Computed values

HfGe in P6<sub>3</sub>/mmc by DFT (r2SCAN) → formation energy per atom -0.64 eV per atom
AlS2 in P-4m2 by optB86b-vdW → atomic volume 22.6 A^3/atom
Zr<sub>15</sub>WO<sub>9</sub>N<sub>16</sub> in R3 by DFT (r2SCAN) → formation energy per atom -2.32 eV per atom
tetragonal BiOI in P4/nmm by r2SCAN+D4 → density 7.83 g/cm^3, formation energy with respect to competing phases -35 meV/atom; vs experiment: density 7.922 g/cm³
hR24-tungsten triboride (10-14) surface by DFT (r2SCAN) → γ<sub>surf</sub> 3.40 J/m^2
MgWN2 in R3m by r2SCAN+rVV10 → density 10.08 g/cm^3, formation energy with respect to competing phases 41 meV/atom, atomization energy per atom 6.05 eV per atom
Ca2Ta2C3 in C2/m, (31-1) surface by DFT (r2SCAN) → γ<sub>surf</sub> 1.00 J/m^2
NaCu6O8 in Fm-3m by r2SCAN+U → density 4.77 g/cm^3, formation energy with respect to competing phases 127 meV/atom, N(E<sub>F</sub>) 0.19 per eV per atom